DFT results

Q: What does PBEsol give for a neutral Sb vacancy (site 1 of 2) in In2PSb (P-3m1) (36-atom cell, from the pure elements)?
A: The E_form is 0.10 eV.